Simulation summary

RhNbO4 (P2/c), (001) surface, 12.8 Å film
functional: HISS
electron affinity: 4.84 eV

In2AlAs2Sb (0 1 0) (Cm), thickness t = 6.5 Å
functional: TASK
electron affinity: 4.06 eV

silver gallium telluride (AgGaTe2) (R3m), (11-20) surface, thickness t = 11.1 Å
functional: rMS-RPBEl
electron affinity: 4.40 eV

nickel titanium oxide (NiTi2O5) (Cmcm), (0 0 1) surface, thickness t = 4.9 Å
functional: DFT-PBEsol
electron affinity: 3.90 eV

hafnium zirconium tin sulfide (Hf2ZrSnS8) (C2/m), 2D sheet, N = 3 layers
functional: optB86b-vdW
electron affinity: 5.75 eV

ordered Ba0.5Ca0.5S (11-20) (P63/mmc), thickness t = 8.3 Å
functional: r²SCAN+rVV10+SOC
electron affinity: 1.52 eV

HgZn4Te5 (R3m), (11-20) surface, 8.7 Å film
functional: DFT-PBEsol
electron affinity: 3.72 eV

beryllium zinc telluride (Be2ZnTe3) (Cc), (0 1 0) surface, thickness t = 12.2 Å
functional: DFT-PBEsol
electron affinity: 3.46 eV